trigonal LiO<sub>2</sub>Sb (space group P3m1, trigonal) by SevenNet-0+D3(BJ) (machine-learned potential) => atomic volume 14.4 Å3/atom
Ga5AlP5As (space group Cm), -1% biaxial strain in the (001) plane by LDA => atomic volume 20.0 Å3/atom